Formula & Space group & Case & Method & Remark & Result \\
\hline
N₂H₄ adsorbate on the (101) surface of α-cristobalite SiO₂ bearing 2.4 Me3SiO– and 2.4 OH groups per nm² & - & associative (non-dissociative) adsorption at 0.61 nm⁻² & r2SCAN+rVV10 & one of several forms of this termination & surface deformation energy 0.23 eV; E_def(adsorbate) 0.01 eV; adsorbate-surface interaction energy relative to the deformed fragments -1.14 eV; non-local van der Waals contribution to the adsorption energy -0.24 eV; ΔZPE of adsorption 0.08 eV; highest harmonic wavenumber of the adsorbate 3532 cm^-1 \\
surface reaction MoOCl₄(ads) + Al(ads) → MoOCl₃(ads) + AlCl(ads) on Mo(321) & - & - & rev-vdW-DF2 & this method puts whole depositions too far uphill & ΔE of reaction with adsorbates at infinite separation -1.16 eV \\
gas-phase dissociative ionization e⁻ + Mo(OMe)4 → Mo(OMe)3 + OCH3⁺ (rearranged) + 2 e⁻ & - & - & ωB97M-V//ωB97X-D3(BJ) & not checked against measurements; a ground state's spin is unsure & thermodynamic energy threshold E_thr at 0 K 10.32 eV \\
ruthenium & P6₃/mmc & tellurium on a ruthenium site at an I2-type (0001) stacking fault & DFT-r2SCAN & not checked against measurements; the reference site may not be converged & ΔE_seg (site adjacent to the fault plane, nearest position, negative = segregation favored) -0.908 eV \\
amorphous mixed oxide of indium, gallium and zinc in the atomic proportions 5:1:6 & - & O atom (bonded to 4 In at 1.99 to 2.24 Å), sample 3, generated by quenching, no defect introduced & DFT-r2SCAN & such values missed their lab check; a learned potential made the glass & ¹⁷O quadrupolar coupling constant C_Q -2.59 MHz; quadrupolar asymmetry 0.48 \\
bare (100)-oriented Si surface reconstructed into a p(2×2) pattern of tilted dimers & - & reaction Si3H8 → Si2H5* + SiH3*, 1.18 nm² supercell & HSE06-D3(BJ)//r2SCAN+rVV10 & r2SCAN+rVV10 missed its lab check on barriers; a higher saddle may lie on the way; a lower path may exist & apparent barrier (transition state vs. separated reactants) -1.03 eV; greatest barrier out of a local minimum on the reaction path 1.65 eV \\
an isolated pair of neutral Al and Xe atoms & - & lowest electronic state found, relative to the separate atoms & scalar-relativistic LDA & not checked against measurements & interatomic potential at 0.6 Å 781.7 eV; interatomic potential at 0.7 Å 480.4 eV; interatomic potential at 0.8 Å 299.3 eV; interatomic potential at 0.9 Å 193.9 eV; interatomic potential at 1 Å 131.3 eV; interatomic potential at 1.1 Å 92.10 eV \\
a-Ga₂O₃ & - & O atom (bonded to 3 Ga; 3.39 Å from the defect) (the higher in coupling of 2 such) at an O vacancy (charge 0; the missing O was bonded to 3 Ga; nearest metals Ga at 1.7 Å, Ga at 1.9 Å, Ga at 3.1 Å, Ga at 3.2 Å and Ga at 3.7 Å) & HSE06 on r2SCAN geometries & such values missed their lab check; a learned potential made the glass; includes a lasting rearrangement of the glass & ¹⁷O quadrupolar coupling constant C_Q 6.31 MHz \\
orthorhombic osmium diboride & - & at the r2SCAN equilibrium geometry, lattice constants ordered a < c < b & DFT-PBEsol & - & ballistic-limit conductance per cross-sectional area, current crossing the (111) plane 0.485 ×10¹⁵ S/m² \\
amorphous mixed oxide of indium, gallium and zinc in the atomic proportions 4:1:1 & - & O atom (bonded to 3 In and 1 Zn; 3.77 Å from the defect) at interstitial H (charge -1; as a hydroxyl; nearest metals In at 2.6 Å, In at 2.6 Å, Zn at 2.7 Å, In at 2.8 Å and In at 2.8 Å) & DFT-r2SCAN & such values missed their lab check; a learned potential made the glass; metals trap two of the electrons, and in HSE06 such forms are almost never as stable as charge +1 & ¹⁷O quadrupolar coupling constant C_Q 2.68 MHz; quadrupolar asymmetry 0.20 \\
Ti-alloyed polar Pca2₁ Hf₀.₅Zr₀.₅O₂ with Ti on 25% of cation sites & - & all stresses relaxed to zero, one SQS model Hf₁₂Zr₁₂Ti₈O₆₄, homogeneous (not domain-wall) switching with polar and spacer layers swapped & r2SCAN+rVV10 & - & mean anion displacement between the two polarization states, relative to the cations 0.464 Å; average dynamical charge per anion along the switching path -1.95 e \\
monoclinic zirconia & P2₁/c & interstitial Ti (Tiᵢ) & r2SCAN with HSE06 band edges & a lower state may be missing; less sure for a partly filled d or f shell; a charge may not be stable; the host's gap may be too narrow & (+/0) level relative to the valence band maximum 4.45 eV; (+/0) level's depth below the conduction band minimum 0.76 eV; (0/-) level relative to the valence band maximum 4.63 eV; (0/-) level's depth below the conduction band minimum 0.58 eV; (-/2-) level relative to the valence band maximum 4.97 eV; (-/2-) level's depth below the conduction band minimum 0.24 eV \\